Calculated properties

When GaAlNP [R3m] (-0.5% isotropic strain within the (0001) plane) is calculated with r2SCAN meta-GGA, the out-of-plane strain ε⊥ for the (0001) orientation is 0.213 %.
We ran r2SCAN meta-GGA on ferroelectric LiTaO3 (+4.5% isotropic strain within the (0001) plane) and found that its out-of-plane strain ε⊥ for the (0001) orientation is -2.392 %.